First-principles data

compound & system & method & remark & relative energy of the parent bulk polymorph, referenced to bulk monoclinic P21/c [meV per cation] \\
\hline
a free-standing (010) film of 4 cation layers cut from polar orthorhombic (Pca21) ZrO2 & polar axis c, with 2 H2O taken up on each face per 27 Å² cell & LDA on r2SCAN+rVV10 geometries & not checked against measurements & 40.1 \\
isolated slab with 3 metal-atom layers built from bulk P42/nmc HfO$_{2}$ in the (101) orientation & both surfaces with 4 × (2 F in place of one O) per 45 Å² cell each, indexed to a 3.6 Å × 3.6 Å × 5.2 Å cell & PBEsol on r2SCAN+rVV10 geometries & not checked against measurements & 134.8 \\
free-standing (010) slab of polar orthorhombic (Pca21) Hf$_{0.5}$Zr$_{0.5}$O$_{2}$ with 2 cation layers & polar c axis, alternating Hf/Zr planes, 2 × (O → 2 F) per 27 Å² surface cell on each side & one-shot HSE06 on r2SCAN+rVV10 orbitals and geometries & not checked against measurements & 66.1 \\